DFT results

Compound, System, Functional, Remark, "Infrared intensity (per cell, field normal to the surface) [km/mol]"
(101) surface of α-cristobalite SiO2 with 4.9 Q³ silanols/nm², "band of the bend of OH bonded to Zn (one mode per cell) at the reacting site before the step Zn-O-H* + Hf(NMe2)4 → Zn-O-Hf(NMe2)3* + HNMe2 (earlier: ZnMe2 binds at O-H and loses Me as CH4, then H2O replaces the grafted group's Me with OH, releasing CH4), slab model with a cell area of 1.6 nm²", rev-vdW-DF2, not checked against measurements, 21